Calculated properties

[r²SCAN+rVV10+SOC] Nb6AlGa (space group #200), neutral Al-on-Nb antisite (Al_Nb), supercell of 32 atoms: density of states within about 0.4 eV of the Fermi level = 0.965 states/eV per atom
[PW91] MnP-type nickel germanide(010) slab, 5.1 Å thin film: density of states within about 0.4 eV of the Fermi level = 0.542 states/eV per atom
[revTPSS] WMoSO3 (space group #38): density of states within about 0.4 eV of the Fermi level = 0.425 states/eV per atom
[DFT-PBEsol] Ta6NbC7 (space group Immm): density of states within about 0.4 eV of the Fermi level = 0.318 states/eV per atom
[DFT-PBE] TaNb3AsP3 (space group #25), neutral Nb vacancy (V_Nb) (next to 6 P), supercell of 32 atoms: density of states within about 0.4 eV of the Fermi level = 0.418 states/eV per atom
[DFT (LDA)] MoVSSe3 (space group P3m1), under -1% of biaxial strain in the (0001) plane: density of states within about 0.4 eV of the Fermi level = 0.461 states/eV per atom, largest spin moment on one atom = 0.001 μB, spin polarisation near the Fermi level = -14.21 %
[DFT-PBE] Ga3AlAsN3 (space group Pm): density of states within about 0.4 eV of the Fermi level = 0.057 states/eV per atom
[DFT-r2SCAN] Fe6AlInC2 (space group #225): density of states within about 0.4 eV of the Fermi level = 0.717 states/eV per atom, spin polarisation near the Fermi level = -53.52 %, largest spin moment on one atom = 2.077 μB